Simulation summary

Task: estimate the DFT-LDA result for rhombohedral RhCo [R-3m] (remark: doubtful).
Answer: formation energy per atom 0.1 eV atom⁻¹

Q: What does optB88-vdW give for monoclinic FeMn3Te4 [C2/m] (remark: doubtful: it includes the strain energy of another functional's geometry)?
A: The formation energy per atom is 0.0 eV atom⁻¹.

Q: What does GGA-PBEsol give for orthorhombic Mg5S3SeTe [Imm2]?
A: The formation energy per atom is -1.2 eV atom⁻¹.

Q: What does MACE-MPA-0 (machine-learned potential) give for trigonal Ti3Nb3C4 [P-3m1]?
A: The formation energy per atom is -0.5 eV atom⁻¹.

Task: estimate the vdW-DF-cx result for rhombohedral Y2ScGaN4 [R-3m] (remark: doubtful: it includes the strain energy of another functional's geometry).
Answer: formation energy per atom -1.5 eV atom⁻¹

Task: estimate the GGA-PBE result for tetragonal Mn3Cu3CdAl5 [P4mm] (remark: doubtful: it includes the strain energy of another functional's geometry).
Answer: formation energy per atom -0.2 eV atom⁻¹

Q: What does PET-MAD-S 1.6 (machine-learned potential) give for tetragonal Pt6InBi [P4/mmm]?
A: The formation energy per atom is -0.3 eV atom⁻¹.

Q: What does GGA-PBEsol give for Mg2Zn2SSe3 [Pm]?
A: The formation energy per atom is -1.0 eV atom⁻¹.